DFT results

threefold-coordinated O adjacent to Sn and La in polar HfO2 at Δμ(O) = −2 eV | HSE06 | depth of the first electron: 0.963 eV | optical depth of the first electron: 2.25 eV | binding energy: 0.000934 eV